DFT results

Al6C3N2 (#166) (pressurized to 6 GPa) was studied in r2SCAN+rVV10, where its theoretical energy band gap equals 0.00 eV.
Within optB88-vdW, Ta3WTi2C6 (P-3m1) is found to have an average DOS within approximately ±0.4 eV of the Fermi level of 0.333 states/eV per atom.